{"formula": "(110)-oriented Al₂CoCu surface", "sg": "P4/mmm", "case": "4.0 Å film", "xc": "LDA", "remark": "doubtful: it includes the strain energy of another functional's geometry", "surface energy σ [J m-2]": 1.99}
{"formula": "(112̄0)-oriented BeO₂Zn surface", "sg": "P3m1", "case": "8.9 Å film", "xc": "SevenNet-l3i5 (machine-learned potential)", "surface energy σ [J m-2]": 0.41}
{"formula": "MgIn3", "sg": "Pm-3m", "case": "(111) surface, 10.7 Å film", "xc": "PET-OMat-S (machine-learned potential)", "surface energy σ [J m-2]": 0.34}
{"formula": "NaAlAsI", "sg": "Fmmm", "case": "(110) surface, 8.8 Å film", "xc": "PBE", "surface energy σ [J m-2]": 0.23}
{"formula": "(100)-oriented FeLiP surface", "sg": "P4/nmm", "case": "5.5 Å film", "xc": "PET-OMat-S (machine-learned potential)", "surface energy σ [J m-2]": 1.50}
{"formula": "(110)-oriented thortveitite-type O₇Si₂Y₂ surface", "case": "16.3 Å film", "xc": "PBE", "surface energy σ [J m-2]": 0.91}
{"formula": "(110)-oriented NbP surface", "sg": "I4₁md", "case": "4.7 Å film", "xc": "RPBE", "remark": "doubtful: it includes the strain energy of another functional's geometry", "surface energy σ [J m-2]": 1.84}
{"formula": "Au2CdHfSn2", "sg": "R3m", "case": "(11-20) surface, 6.9 Å film", "xc": "PET-OMAD-S (machine-learned potential)", "surface energy σ [J m-2]": 1.08}
{"formula": "(010)-oriented Ge₂SnTe₃ surface", "sg": "Cm", "case": "4.3 Å film", "xc": "PBE", "surface energy σ [J m-2]": 0.17}
{"formula": "VSiC2", "sg": "R3m", "case": "(11-20) surface, 7.7 Å film", "xc": "PBEsol", "surface energy σ [J m-2]": 2.32}
{"formula": "(100)-oriented HInO₂ surface", "sg": "Pmn2₁", "case": "8.1 Å film", "xc": "LDA", "surface energy σ [J m-2]": 1.51}
{"formula": "(001)-oriented MgO₃Ti surface", "sg": "C2/m", "case": "12.7 Å film", "xc": "PBE", "remark": "doubtful: it includes the strain energy of another functional's geometry", "surface energy σ [J m-2]": 0.62}